First-principles data

Crystal; Symmetry; Method; Remark; Result; experiment
B3 Ca4 Eu1 O10; #8; HSE06; -; "high-frequency dielectric constant 2.95; real part of the refractive index 1.72; optical birefringence 0.027; R (below Eg) 0.070; electronic polarizability 21.2 Å³ per formula unit"; -
C4 Ca1 Co3 O12; #1; HSE06; -; "high-frequency dielectric constant 3.03; real part of the refractive index 1.74; optical birefringence 0.204; R (below Eg) 0.073; electronic polarizability 19.9 Å³ per formula unit"; -
C24H20BNa; #121; r2SCAN and r2SCAN+rVV10; has imaginary modes; "high-frequency dielectric constant 2.79; phonon contribution to the static permittivity 0.74; real part of the refractive index 1.67; optical birefringence 0.065; R (below Eg) 0.063; electronic polarizability 40.9 Å³ per formula unit"; -
Ca5Zr3F22; P21212; r2SCAN; -; "high-frequency dielectric constant 2.47; phonon contribution to the static permittivity 8.67; real part of the refractive index 1.57; optical birefringence 0.032; R (below Eg) 0.049; electronic polarizability 28.6 Å³ per formula unit"; -
Ba3SrBiO6; R-3; HSE06; -; "high-frequency dielectric constant 4.08; real part of the refractive index 2.02; optical birefringence 0.035; R (below Eg) 0.114; electronic polarizability 24.6 Å³ per formula unit"; -
Cr1 O6 Sr2 Zr1; #87; HSE06; -; "high-frequency dielectric constant 4.96; real part of the refractive index 2.23; optical birefringence 0.122; R (below Eg) 0.145; electronic polarizability 17.0 Å³ per formula unit"; -
Cu3 S3 Ta1 Te1; #160; HSE06; -; "high-frequency dielectric constant 5.88; real part of the refractive index 2.43; optical birefringence 0.053; R (below Eg) 0.173; electronic polarizability 26.1 Å³ per formula unit"; -
La2ZnTiO6; P21/c; r2SCAN; -; "high-frequency dielectric constant 5.13; phonon contribution to the static permittivity 33.6; real part of the refractive index 2.26; optical birefringence 0.031; R (below Eg) 0.150; electronic polarizability 17.1 Å³ per formula unit"; -
Ba3 Ca1 O9 Ta2; #164; HSE06; -; "high-frequency dielectric constant 4.00; real part of the refractive index 2.00; optical birefringence 0.029; R (below Eg) 0.111; electronic polarizability 26.4 Å³ per formula unit"; -
O6 P1 Sr1 V1; #14; r2SCAN; -; "high-frequency dielectric constant 3.46; phonon contribution to the static permittivity 8.98; real part of the refractive index 1.86; optical birefringence 0.107; R (below Eg) 0.090; electronic polarizability 12.3 Å³ per formula unit"; -
Na2Ti3O7; P21/m; HSE06; -; "high-frequency dielectric constant 3.86; real part of the refractive index 1.97; optical birefringence 0.225; R (below Eg) 0.106; electronic polarizability 16.9 Å³ per formula unit"; -
Ga1 O6 Sr2 Ta1; #87; HSE06; -; "high-frequency dielectric constant 3.99; real part of the refractive index 2.00; optical birefringence 0.008; R (below Eg) 0.111; electronic polarizability 14.6 Å³ per formula unit"; -
B1 F7 Sn2; #62; HSE06; -; "high-frequency dielectric constant 2.60; real part of the refractive index 1.61; optical birefringence 0.020; R (below Eg) 0.055; electronic polarizability 12.7 Å³ per formula unit"; -
Mo1 Se4 W1; #164; r2SCAN and r2SCAN+rVV10; -; "high-frequency dielectric constant 12.3; phonon contribution to the static permittivity 0.22; real part of the refractive index 3.51; optical birefringence 1.338; R (below Eg) 0.309; electronic polarizability 23.4 Å³ per formula unit"; -
rock-salt RbBr; #225; r2SCAN and r2SCAN+rVV10; -; "high-frequency dielectric constant 2.45; phonon contribution to the static permittivity 2.08; real part of the refractive index 1.56; optical birefringence 0.000; R (below Eg) 0.048; electronic polarizability 6.23 Å³ per formula unit"; electronic permittivity 2.34 (square of refractive index), refractive index 1.553 (single crystal, at 589 nm, 298 K)
Ge3 Se1 Te2; #164; HSE06; -; "high-frequency dielectric constant 55.8; real part of the refractive index 7.47; optical birefringence 0.143; R (below Eg) 0.584; electronic polarizability 33.4 Å³ per formula unit"; -